Calculated properties

4H-SiC(0001), with one H on each top Si atom, after adsorbing 6.1 O per nm² (0.98 nm² surface cell) was studied in r2SCAN+rVV10 (remark: a rebuilt layer, which a real surface needn't reach; from a provisional projection; on the hexagonally stacked one of this polytype's two terraces; this coverage is unstable against its neighbours, or a lower structure was missed), where its mean ICOHP of the intact Si–C back bonds before modification, for surface Si bonded to 1 O of the added atoms equals -7.08 eV and its mean ICOHP of the intact Si–C back bonds after modification, for surface Si bonded to 1 added O equals -7.39 eV.